## ordered MgSe0.5S0.5 in P-6m2, no. 187
the study of doping limits (r²SCAN+rVV10, against HSE06's band edges) results
E_F − E_V at the p-type doping limit: -0.37 eV
E_C − E_F at the n-type doping limit: 0.74 eV

## Li2Ca6Mg3ZrS12 in Cm
r²SCAN+rVV10 results
static permittivity ε_s in the screened Coulomb potential of a point charge: 15.6

## Ga2TiZn in Pmma, no. 51
r²SCAN results
mean atomic volume: 14.8 Å^3/atom

## CdHg2S2Te in Cc, no. 9
HSE results
calculated minimum vertical gap between the valence and conduction bands: 0.62 eV
calculated band gap in the presence of spin-orbit coupling: 0.52 eV

## B4Co4Zn in Immm, no. 71, elements: metals
r²SCAN results
minimum anti-site pair energy: 1.73 eV

## Cs2F4O3W in P-1, no. 2
r²SCAN+rVV10 results
modulus of elasticity in shear: 12 GPa
E: 31 GPa

## AlCuHgTe4Zn in I-4, no. 82, (102) slab
r²SCAN+rVV10 results
surface energy: 0.45 J m-2

## M'-DyO4Ta, ion: Cu, by: interstitial, directions: 1
a learned potential (on structures that it relaxed and DFT didn't) results
lowest barrier to long-range interstitial Cu migration from a machine-learned interatomic potential: 0.63 eV

## AgAsBa2Se in P6_3/mmc, no. 194
G0W0 from r²SCAN (with r²SCAN's spin-orbit coupling added) results
calculated min. direct gap (G0W0, incl. SOC): 1.24 eV
calculated difference between the direct and fundamental band gaps (G0W0+SOC): 0.08 eV

## Li2SnO3 in C2/m
r²SCAN results
theoretical density: 5.03 g/cc
E_compound − E_competing phases: -45 meV atom⁻¹
E_coh: 4.55 eV per atom
experiment: Li2SnO3 (β, C2/c): density 4.98 g/cm³ (single crystal, X-ray density, X-ray diffraction)

## TaGaAl2 in I4/mmm
r²SCAN results
magnetization M: 0.00 μB/atom

## O8Ru2TaW in Imm2, no. 44, (100) slab
r²SCAN results
surface energy: 1.25 J m-2